Computed values

DFT-r2SCAN gives Mg diffusing interstitially in monoclinic gallium oxide (path: the lowest for long-range travel along one line, charge +2) (remark: not checked against measurements) a migration barrier of 0.59 eV.

DFT-r2SCAN predicts that S diffusing interstitially in monoclinic IGZO [P2/m] (with its cations ordered, path: the lowest for long-range travel along one line, charge +2) (remark: a rival form or path lies close; not checked against measurements) has a migration volume ΔVm = ∂Em/∂P of 2.7 Å³, a ∂Em/∂ε_biax in the (001) plane, tensile strain positive of 96 meV/% and a strain sensitivity of the diffusion (migration) barrier, ∂Em/∂ε, uniaxial stress along [100], tension positive of 42 meV/%.